Computed values

NiP2Zr [P4/nmm, tetragonal] / r²SCAN / energy of formation -1.02 eV per atom